First-principles data

formula  system  functional  remark  result
SiClF₂(ads) → SiF₂(ads) + Cl(ads) on Si-terminated tetragonal MoSi₂(112)  -  harmonic transition-state theory on rev-vdW-DF2  this method missed its lab check on barriers; the saddle has no imaginary mode on a rigid slab  log10(kf/s⁻¹) at 200 °C 9.9; log10(kf/s⁻¹) at 300 °C 10.3; log10(kf/s⁻¹) at 400 °C 10.5; lg(k_rev/s⁻¹) at 300 °C, site-normalised, unit coverages 8.9
bond scission of adsorbed CH₃NC(CH₃)NC that gives CH₂NC(CH₃)NC* and H* on ruthenium (101̄5)  -  harmonic transition-state theory on optB88-vdW//rev-vdW-DF2  the same calculation in rev-vdW-DF2 missed its lab check on barriers  log10(kf/s⁻¹) at 200 °C 8.4; log10(kf/s⁻¹) at 300 °C 9.1; log10(kf/s⁻¹) at 400 °C 9.5; lg(k_rev/s⁻¹) at 300 °C, site-normalised, unit coverages 5.3
reaction Al(EtCp)(CH3)2* → Al(EtCp)(CH3)* + CH3* on Al-terminated RuAl(100)  -  harmonic transition-state theory on r2SCAN+rVV10//rev-vdW-DF2  the same calculation in rev-vdW-DF2 missed its lab check on barriers  log10(kf/s⁻¹) at 200 °C 3.0; log10(kf/s⁻¹) at 300 °C 4.9; log10(kf/s⁻¹) at 400 °C 6.2; lg(k_rev/s⁻¹) at 300 °C, site-normalised, unit coverages 6.5; base-10 logarithm of the reactive sticking coefficient at 300 °C -0.2
the reaction CH2NH* → CH2* + NH* on Al/Ni-terminated NiAl(110)  -  harmonic transition-state theory on optB88-vdW//rev-vdW-DF2  the same calculation in rev-vdW-DF2 missed its lab check on barriers  log10(kf/s⁻¹) at 200 °C 3.7; log10(kf/s⁻¹) at 300 °C 5.4; log10(kf/s⁻¹) at 400 °C 6.7; lg(k_rev/s⁻¹) at 300 °C, site-normalised, unit coverages 3.4; base-10 logarithm of the reactive sticking coefficient at 300 °C -2.3
reaction Mo((CH3)3CN)2(HN(CH3)2)N* → Mo((CH3)3CN)2N* + HN(CH3)2* on Mo/N-terminated β-Mo2N(001)  -  harmonic transition-state theory on rev-vdW-DF2  this method missed its lab check on barriers; the program warned about an electronic state  log10(kf/s⁻¹) at 200 °C 9.4; log10(kf/s⁻¹) at 300 °C 9.9; log10(kf/s⁻¹) at 400 °C 10.2; lg(k_rev/s⁻¹) at 300 °C, site-normalised, unit coverages 3.2
the reaction Rh(CH2CHCH2)* → Rh* + CH2CHCH2* on Rh(111) precovered with 11.9 O per nm²  1.01 nm² cell  harmonic transition-state theory on r2SCAN+rVV10//rev-vdW-DF2  the same calculation in rev-vdW-DF2 missed its lab check on clean surfaces' barriers; the layer rearranges into a higher form than its reference, and a lower one may exist; the barrier may be too high, as the path starts above the reactants' lowest state; the slab's lower magnetic state isn't used  log10(kf/s⁻¹) at 200 °C -15.1; log10(kf/s⁻¹) at 300 °C -10.3; log10(kf/s⁻¹) at 400 °C -6.9; lg(k_rev/s⁻¹) at 300 °C, site-normalised, unit coverages -2.6
ring-opening step cyclo[CCCH₂CH₂CH(O)CCHCH₂]* -> CCHCH₂CCCH₂CH₂CHO* on the Ir(211) surface  -  harmonic transition-state theory on rev-vdW-DF2  this method missed its lab check on barriers  log10(kf/s⁻¹) at 200 °C 4.8; log10(kf/s⁻¹) at 300 °C 6.4; log10(kf/s⁻¹) at 400 °C 7.5; log10(k_rev/s⁻¹) at 300 °C 0.0
bond cleavage in adsorbed SiCl₂N(C(CH₃)(NCH(CH₃)₂))(CH(CH₃)₂) yielding the adsorbates SiClN(C(CH₃)(NCH(CH₃)₂))(CH(CH₃)₂) and Cl on CoSi₂(110) with mixed Co/Si termination  -  harmonic transition-state theory on r2SCAN+rVV10//rev-vdW-DF2  the same calculation in rev-vdW-DF2 missed its lab check on barriers; the saddle has no imaginary mode on a rigid slab  log10(kf/s⁻¹) at 200 °C 9.6; log10(kf/s⁻¹) at 300 °C 10.2; log10(kf/s⁻¹) at 400 °C 10.7; lg(k_rev/s⁻¹) at 300 °C, site-normalised, unit coverages 7.1
the reaction AlCl2* + CoCl2* → AlCl3* + CoCl* on Al/Co-terminated CoAl(110)  -  harmonic transition-state theory on rev-vdW-DF2  this method missed its lab check on barriers; the program warned about an electronic state; only an estimate, as no saddle converged  log10 of the forward rate constant in s⁻¹ at 200 °C, per site at unit coverages 11.1; log10 of the forward rate constant in s⁻¹ at 300 °C, per site at unit coverages 11.4; log10 of the forward rate constant in s⁻¹ at 400 °C, per site at unit coverages 11.6; lg(k_rev/s⁻¹) at 300 °C, site-normalised, unit coverages 9.7
the reaction ScCp2* + AlH(CH3)2Cl* → Sc(CH3)Cp2* + AlH(CH3)Cl* on Al/Sc-terminated Al3Sc(111)  -  harmonic transition-state theory on r2SCAN+rVV10//rev-vdW-DF2  the same calculation in rev-vdW-DF2 missed its lab check on barriers; only an estimate, as no saddle converged  log10 of the forward rate constant in s⁻¹ at 200 °C, per site at unit coverages 0.2; log10 of the forward rate constant in s⁻¹ at 300 °C, per site at unit coverages 2.3; log10 of the forward rate constant in s⁻¹ at 400 °C, per site at unit coverages 3.7; lg(k_rev/s⁻¹) at 300 °C, site-normalised, unit coverages 5.1
reaction CH3C* → CH3* + C* on Si-terminated TiSi(210) (axes b < c < a)  -  harmonic transition-state theory on r2SCAN+rVV10//rev-vdW-DF2  the same calculation in rev-vdW-DF2 missed its lab check on barriers  log10(kf/s⁻¹) at 200 °C -9.5; log10(kf/s⁻¹) at 300 °C -5.4; log10(kf/s⁻¹) at 400 °C -2.5
CH₃CCCCH₃* → CH₃CCCCH₂* + H* on Al/Rh-terminated RhAl(110)  -  harmonic transition-state theory on r2SCAN+rVV10//rev-vdW-DF2  the same calculation in rev-vdW-DF2 missed its lab check on barriers  log10(kf/s⁻¹) at 200 °C 6.2; log10(kf/s⁻¹) at 300 °C 7.3; log10(kf/s⁻¹) at 400 °C 8.1; lg(k_rev/s⁻¹) at 300 °C, site-normalised, unit coverages 4.5